First-principles data

formula	functional	remark	E_m of the substitutional Nb–Ir vacancy pair [eV]
transgranular (lattice) diffusion of Nb in fcc Ir	r2SCAN	this method missed its lab check	2.81